Calculations on a molybdenum dopant on a titanium site in tetragonal strontium titanium trioxide (charge +1, spin 1/2, about C1 symmetry, nucleus: Mo with 6 O at 1.86 to 2.02 Å, part of the defect and with the most spin) with r2SCAN on HSE06 geometries (remark: not checked against measurements; some of the distortion may be the host's own) yield a ⁹⁵Mo quadrupolar coupling constant CQ of 0.61 MHz.
With PBEsol on HSE06 geometries, we obtain for a molybdenum dopant on an aluminum site in corundum (aluminum(III) oxide) (charge +1, spin 1, about C1 symmetry, nucleus: Mo with 6 O at 1.94 to 2.05 Å, part of the defect and with the most spin) (remark: not checked against measurements) a ⁹⁵Mo quadrupolar coupling constant CQ of -9.01 MHz.
With DD-PBE0 on HSE06 geometries, we obtain for an oxygen–molybdenum defect pair (O(i)–Mo(In)) in bixbyite diindium trioxide (charge 0, spin 1/2, on the In site with 6 O at a mean 2.19 Å, about C1 symmetry, nucleus: Mo with 7 O at 1.80 to 2.38 Å, part of the defect and with the most spin) (remark: not checked against measurements) a ⁹⁵Mo quadrupolar coupling constant CQ of -9.49 MHz.